| crystal | space group | functional | γ_RPA [J/m²] |
|---|---|---|---|
| ZrNb₂Al₄ | I4/mmm, tetragonal | RPA on RPBE's orbitals, for r2SCAN's lowest face | 2.07 |
| Ba₂PtCu | Amm2, orthorhombic | RPA on RPBE's orbitals, for r2SCAN+rVV10's lowest face | 0.36 |
| B2 HfRu | Pm-3m | RPA on RPBE's orbitals, for r2SCAN's lowest face | 2.80 |
| In₂Te | P3̄m1, trigonal | RPA on RPBE's orbitals, for r2SCAN's lowest face | 0.32 |
| B2 IrAl | Pm-3m | RPA on RPBE's orbitals, for r2SCAN's lowest face | 2.20 |
| ScMo2Al4 | I4/mmm | RPA on RPBE's orbitals, for r2SCAN's lowest face | 1.97 |
| Sr3Al2O6 | I4/mmm | RPA on RPBE's orbitals, for r2SCAN's lowest face | 0.78 |
| LiCoAs | P4/nmm, tetragonal | RPA on RPBE's orbitals, for r2SCAN+rVV10's lowest face | 0.55 |
| ordered Ge₀.₅Si₀.₅O₂ | Cmmm, orthorhombic | RPA on RPBE's orbitals, for r2SCAN's lowest face | 1.47 |
| L12 Mg3In | Pm-3m | RPA on RPBE's orbitals, for r2SCAN's lowest face | 0.63 |
| Ba₂HfO₄ | I4/mmm, tetragonal | RPA on RPBE's orbitals, for r2SCAN+rVV10's lowest face | 0.65 |
| B2 TaMo | - | RPA on RPBE's orbitals, for r2SCAN+rVV10's lowest face | 3.21 |
| ScRuAl | P6̄m2, hexagonal | RPA on RPBE's orbitals, for r2SCAN's lowest face | 1.40 |
| Mg₂HfO₄ | C2/m, monoclinic | RPA on RPBE's orbitals, for r2SCAN's lowest face | 0.82 |
| KMgAsO₄ | R3̄, rhombohedral | RPA on RPBE's orbitals, for r2SCAN's lowest face | 0.23 |
| Li2PdAl | F-43m | RPA on RPBE's orbitals, for r2SCAN's lowest face | 0.90 |
| GaSbO4 | Cmmm | RPA on RPBE's orbitals, for r2SCAN's lowest face | 0.67 |
| ZrTaC₂ | R3̄m, rhombohedral | RPA on RPBE's orbitals, for r2SCAN's lowest face | 1.99 |
| MoP2 | Cmc21 | RPA on RPBE's orbitals, for r2SCAN's lowest face | 1.72 |
| CsCl-type MgAu | - | RPA on RPBE's orbitals, for r2SCAN's lowest face | 1.11 |
| CuAu-type LiBi | - | RPA on RPBE's orbitals, for r2SCAN's lowest face | 0.42 |
| Ruddlesden-Popper strontium orthotitanate | - | RPA on RPBE's orbitals, for r2SCAN+rVV10's lowest face | 0.79 |
| alpha-tantalum hemicarbide | - | RPA on RPBE's orbitals, for r2SCAN's lowest face | 2.99 |
| WZn₃ | Pm3̄m, cubic | RPA on RPBE's orbitals, for r2SCAN's lowest face | 2.15 |
| zinc-blende MgSe | F-43m | RPA on RPBE's orbitals, for r2SCAN's lowest face | 0.59 |
| ordered Hf₀.₂₅Zr₀.₇₅C | Pm3̄m, cubic | RPA on RPBE's orbitals, for r2SCAN's lowest face | 2.04 |
| TiFe | Pm3̄m, cubic | RPA on RPBE's orbitals, for r2SCAN's lowest face | 2.85 |
| V | Im-3m | RPA on RPBE's orbitals, for r2SCAN's lowest face | 2.49 |
| Ti₂CN | R3̄m, rhombohedral | RPA on RPBE's orbitals, for r2SCAN's lowest face | 1.81 |
| beta-molybdenum monoboride | Cmcm, orthorhombic | RPA on RPBE's orbitals, for r2SCAN's lowest face | 2.92 |
| ZrP (zirconium monophosphide) | Fm3̄m, cubic | RPA on RPBE's orbitals, for r2SCAN's lowest face | 1.04 |
| antiperovskite Sc₃InN | - | RPA on RPBE's orbitals, for r2SCAN's lowest face | 1.56 |